r2SCAN with spin–orbit coupling gives Ti<sub>3</sub>CoZn<sub>2</sub> (space group P4/mmm, tetragonal) an orbital moments (spins along c, Co) of 0.037 μB and an orbital moments (spins along a, Co) of 0.041 μB.
r²SCAN predicts that Ag<sub>4</sub>TeSe (space group Amm2, orthorhombic) has an elastic constant (C11) of 60.3 GPa, an elastic constant (C12) of 54.9 GPa, an elastic constant (C13) of 47.4 GPa, an elastic constant (C22) of 91.8 GPa, an elastic constant (C23) of 53.2 GPa and an elastic constant (C33) of 53.2 GPa.
r²SCAN predicts that Ba<sub>4</sub>CaMg (space group P4/mmm, tetragonal) (remark: metallic, and in good metals electrons carry most of the heat) has a bulk over shear modulus of 1.63, a longitudinal sound speed of 2.53 km/s, a transverse sound speed of 1.47 km/s, a mean sound speed of 1.63 km/s, a Debye temperature of 128 K and a minimum lattice thermal conductivity of 0.21 W/(m K).
r²SCAN predicts that BaCu<sub>2</sub>F<sub>8</sub> (space group I422, tetragonal) has a volume of 16.2 Å³ per atom.